Computed values

Calculations on the gas-phase dissociation GeOF⁻ → GeO⁻ + F with ωB97M-V//ωB97X-D3(BJ) (remark: not checked against measurements) yield a fragmentation energy at 0 K of 5.71 eV.
With ωB97M-V//ωB97X-D3(BJ), we obtain for the gas-phase dissociation [(ZnF2)2]⁻ (rearranged) → ZnF2⁻ + ZnF2 (remark: not checked against measurements) a fragmentation energy at 0 K of 2.32 eV.
Calculations on the gas-phase dissociation MePO3H2⁺ → CH3P(O)OH⁺ + OH (parent molecule: methylphosphonic acid) with ωB97M-V//ωB97X-D3(BJ) (remark: not checked against measurements) yield a fragmentation energy at 0 K of 2.46 eV.
With ωB97M-V//ωB97X-D3(BJ), we obtain for the gas-phase dissociation As(SiH3)2⁺ (rearranged) → As(SiH3) + SiH3⁺ (remark: not checked against measurements) a fragmentation energy at 0 K of 2.77 eV.